At the DFT-r2SCAN level, CoZnTe₂ (space group R-3m, No. 166) (remark: doubtful: it includes the strain energy of another functional's geometry) shows an enthalpy of formation of -0.02 eV atom⁻¹.

At the DFT-PBEsol level, SnZrTi₂O₈ (space group Pmm2, No. 25) (pressure: 3 GPa) shows a cell parameter a of 3.444 Å, a unit cell dimension b of 3.472 Å, a c-axis lattice parameter of 10.35 Å, a density of 5.821 g/cm³, a nearest-neighbor distance averaged over all atoms of 1.968 Å and a minimum first-shell distance around Sn of 2.005 Å.

According to DFT-PBE, TaSi₂ (space group P6/mmm, No. 191) (remark: doubtful: it includes the strain energy of another functional's geometry) has an E − E(P6222) of 499.6 meV per atom.

At the DFT-PBE level, Ti2N2Se (space group Cmc21) shows a volume of 19.1 Å^3/atom.

At the bond-order (force field) level, Cd₃Se₂Te (space group Cmc2₁, No. 36) (uniaxial strain ε = -3.6% along [100]) (remark: without LO-TO splitting) shows a highest phonon wavenumber at q = 0 (without LO–TO splitting) of 230 cm^-1.

At the DFT-PBE level, Si₄C₃Ge (space group Cm, No. 8) shows a volume of 12.8 Å^3/atom.

According to PBE+SOC, PbSiGe2 (space group Pmm2) has a DOS within ~0.2 eV of E_F of 0.080 states/eV per atom.

According to DFT-PBE, TiSi (space group Cmmm, No. 65) ((100) biaxial strain, ε = -2.4%) (remark: without LO-TO splitting) has a highest phonon wavenumber at q = 0 (without LO–TO splitting) of 372 cm^-1.

At the DFT (LDA) level, TiO (space group P6₃/mmc, No. 194) shows a density of 5.793 g/cm³, a nearest-neighbor distance averaged over all atoms of 2.105 Å, a cell parameter a of 2.798 Å, a c-axis lattice parameter of 5.400 Å and a minimum Ti–neighbor distance d_min of 2.105 Å. Experiment gives TiO (cubic, Fm-3m) a density of 4.93 g/cm³.

According to GFN1-xTB (tight binding), CuAu-ordered Ga₂PAs ((001) plane strained biaxially by -3%, remaining dimensions unchanged) (remark: without LO-TO splitting) has a highest phonon wavenumber at q = 0 (without LO–TO splitting) of 331 cm^-1.

At the DFT-r2SCAN level, Ge2Sb2Se5 (space group Cm) shows a density of 5.348 g/cm³, a nearest-neighbor distance averaged over all atoms of 2.603 Å, a cell parameter a of 13.02 Å, a unit cell dimension b of 5.707 Å, a c-axis lattice parameter of 9.222 Å and a β (conventional cell) of 134.8 degrees.

At the SevenNet-l3i5 (machine-learned potential) level, Pb₃ZrTi₂O₉ (space group P4/mmm, No. 123) shows a minimum optical phonon frequency ω_min at the Γ point (imaginary modes negative) of -238.8 cm^-1.

According to DFT-PBE, MoN (space group P6₃/mmc, No. 194) (uniaxial strain ε = -1.5% along [0001]) has a cell parameter a of 2.872 Å, a c-axis lattice parameter of 11.24 Å, a density of 9.098 g/cm³, a nearest-neighbor distance averaged over all atoms of 2.159 Å, a minimum first-shell distance around N of 2.144 Å and a maximum first-shell N–neighbour separation r_max of 2.203 Å. As measured, unstrained MoN (hexagonal) has a density of 9.18 g/cm³ (theoretical density).

According to DFT-PBEsol, CaFe₂TiO₆ (space group R3, No. 146) (remark: doubtful) has a directionally averaged hole effective mass (harmonic mean) of 4.088 m_0.

At the DFT-PBE level, InGa₂AlAs₄ (space group Cm, No. 8) shows an average of the 4 shortest interatomic distances from the As site of 2.537 Å.

At the PET-OMat-S (machine-learned potential) level, Fe₅CoNi₄ (space group C2/m, No. 12) shows a minimum optical phonon frequency ω_min at the Γ point (imaginary modes negative) of 99.72 cm^-1.

At the DFT (LDA) level, BaSrO₂₀ (space group P422, No. 89) shows a DOS within ~0.4 eV of E_F of 0.584 states/eV per atom.

At the DFT-PBEsol level, SrMnTiSe₄ (space group Imma, No. 74) ((001) plane strained biaxially by +3%, remaining dimensions unchanged) shows a magnetic moment per atom of 0.71 μB per atom.

At the DFT-PBE level, MgZnO₂ (space group Cm, No. 8) (uniaxial strain ε = -3% along [100]) shows a calculated bandgap of 1.98 eV. In experiments on Mg0.5Zn0.5O (alloy), the band gap is 4.5 eV (film).

According to DFT-PBE, SrLaNiO₄ (space group Cmcm, No. 63) has a DOS within ~0.4 eV of E_F of 0.198 states/eV per atom.

At the MACE-MPA-0+D3(BJ) (machine-learned potential) level, Ti2Si2N4SO (space group Cm) (-1.5% biaxial strain in the (001) plane) shows a ΔE vs. the undeformed cell of 5.360 meV per atom and a mean in-plane stress (negative in compression) of -4.496 GPa.

According to SevenNet-l3i5 (machine-learned potential), Sr₂ZrRuO₆ (space group P4/mmm, No. 123) (uniaxial strain ε = -1.5% along [001]) has a volume of 13.5 Å^3/atom.

At the DFT-PBE level, NbW3C4 (space group Imm2) (-3% biaxial strain in the (100) plane) shows a calculated bandgap of 0.00 eV.

According to DFT (LDA), HfZrN₂ (space group P-6m2, No. 187) (remark: doubtful) has a mean carrier speed at the Fermi energy of 4.850 10⁵ m/s.